Calculated properties

| Compound | Space group | Theory | Remark | Result | experiment |
|---|---|---|---|---|---|
| Ba₂Mg₂SnN₄ | Ibam | HSE | - | computed minimum direct energy gap 2.69 eV | - |
| BiTe2 | P-3m1 | r²SCAN | - | enthalpy of formation -0.1 eV atom⁻¹ | - |
| LuZn₂SbO₆ | R3 | r²SCAN | - | magnetic moment per atom 0.0 μB/atom | - |
| Pb2InTe3 | P-3m1 | GGA-PBEsol | - | ω_log 6.8 meV; London penetration depth λL in the clean limit 78 nm; intrinsic coherence length ξ0 82 nm; spread of SC gap Δ(k) over the FS 11 %; product λ⟨ω²⟩ of EPC constant and mean square phonon frequency 61 meV² | - |
| LiMgIn₄ | P4/mmm | r²SCAN | - | density 5.95 g/cm^3; E_compound − E_competing phases 15 meV per atom; crystal binding energy relative to isolated atoms 2.32 eV atom⁻¹; electronic density of states at the Fermi level N(EF) 0.35 per eV per atom | - |
| zinc-blende GaAs | F-43m | r²SCAN | - | density 5.27 g/cm^3; E_compound − E_competing phases -451 meV per atom; crystal binding energy relative to isolated atoms 3.30 eV atom⁻¹ | density 5.32 g/cm³ (cubic, 298 K), cohesive energy 3.25 eV per atom (zincblende) |
| AgScSe₂ | R3̄m | HSE | - | computed band gap 1.9 eV | - |
| LiMgH3 | Pna21 | HSE | - | computed minimum direct energy gap 5.05 eV | - |
| TiGeTe₄ | Cmc2₁ | r2SCAN+D4 | - | density 6.10 g/cm^3; E_compound − E_competing phases 8 meV per atom | - |
| Cs₂HgS₂ | C2/m | HSE | - | computed minimum direct energy gap 3.15 eV | - |
| Rb2SbF5 | Cmcm | r²SCAN | - | ε∞ 2.32; lowest optical phonon frequency at Γ 34 cm-1; highest zone-centre phonon wavenumber with the longitudinal-optical (LO) correction 559 cm-1 | - |
| NbC | P6₃/mmc | r2SCAN, for the best-conducting or the mean polarisation | above a zero of ε1 at 0.68 eV that is too damped to count | lowest plasmon energy (best-conducting or mean polarization) 23.88 eV | - |
| GeSb2 | Pnma | r²SCAN | - | V/N 32 Å3/atom | - |
| ThPb₃ | Pm3̄m | GGA-PBEsol | - | ω_log 7.0 meV; London penetration depth λL in the clean limit 39 nm; intrinsic coherence length ξ0 259 nm; spread of SC gap Δ(k) over the FS 22 %; product λ⟨ω²⟩ of EPC constant and mean square phonon frequency 48 meV² | - |
| BaCaAs₂O₇ | C2 | r2SCAN+rVV10 | - | enthalpy of formation -2.3 eV atom⁻¹ | - |
| BaAg₂O₂ | I4₁/amd | HSE06+D3 | - | V/N 18 Å3/atom | - |
| K₃CuMo₂O₈ | C2/c | r²SCAN | - | density 3.54 g/cm^3; E_compound − E_competing phases 46 meV per atom; crystal binding energy relative to isolated atoms 4.91 eV atom⁻¹ | - |
| K₂Cd₂Si₂O₇ | P3̄1m | r²SCAN | - | V/N 13 Å3/atom | - |
| BaLu₂F₈ | C2/m | Boltzmann equation in PBEsol | - | average lattice thermal conductivity at 300 K from the Boltzmann transport equation (PBEsol) 2.67 W/mK | - |
| Ga₂SiO₅ | P2₁/m | r²SCAN | - | density 4.88 g/cm^3; crystal binding energy relative to isolated atoms 5.48 eV atom⁻¹ | - |
| PbFCl-type CaHCl | P4/nmm | HSE | - | computed band gap 5.0 eV | - |
| Ni₃MnO₄ | Cmmm | a learned potential, at 300 K with vibrations, on a structure that the potential relaxed and DFT didn't | - | V(300 K) from an ML potential including phonons 9.56 Å3/atom | - |
| Cs₃(PF₆)₂Br | R3̄c | DD-r2SCANH with spin-orbit coupling | - | difference between the lowest direct and fundamental band gaps (E_dir − Eg) in DD-r2SCANH 0.00 eV | - |
| ScNi2In | Fm-3m | r²SCAN | - | enthalpy of formation -0.5 eV atom⁻¹ | - |